First-principles data

Calculations on Zr2Mo3Ir [R-3m, #166] (shear strain of +1.5% between the [11-20] and [1-100] directions) with DFT-r2SCAN yield a lowest optical phonon at the zone centre (negative if imaginary) of 109.6 cm⁻¹.
Calculations on CoNiIr4 [P4/mmm, #123] with DFT-r2SCAN yield a magnetic moment of 0.2 μB/atom.